Simulation summary

Task: estimate the PW91 result for the (100) face of Cs2 Se3 [Cmc21, #36] (8.1 Å thick layer) (remark: doubtful: it includes the strain energy of another functional's geometry).
Answer: surface energy 0.14 J/m²

Q: What does r2SCAN give for the (11-20) face of Al1 B2 Ga2 P5 [R3m, #160] (7.2 Å thick layer)?
A: The calculated band gap is 1.18 eV.